{"compound": "wurtzite aluminum nitride", "space_group": "P6_3mc", "system": "Ca_Al–Hf_Al complex, charge -1, spin 1/2, about C1 symmetry, nucleus: Al with 4 N at 1.84 to 1.93 Å, 3.07 Å from the atom with the most spin", "method": "r²SCAN on HSE06 geometries", "²⁷Al nuclear quadrupole coupling constant (NQCC) [MHz]": -3.59, "spin density integrated over the atom's Voronoi cell [electrons]": 0.114}